First-principles data

Calculations on a two-dimensional crystal of silver nitrite (AgNO2) (space group Imm2) (2 monolayers) with GLLB-SC yield a computed minimum direct band gap of 2.852 eV.
With PBE+D3(BJ), we obtain for InAl2PAs2 (space group Imm2) a computed minimum direct band gap of 1.102 eV.
With HSE, we obtain for a two-dimensional crystal of rhombohedral molybdenum(IV) sulfide (2 monolayers) a computed minimum direct band gap of 2.314 eV.
Calculations on In5P4As (space group Imm2) with HSE06@PBE yield a computed minimum direct band gap of 0.824 eV.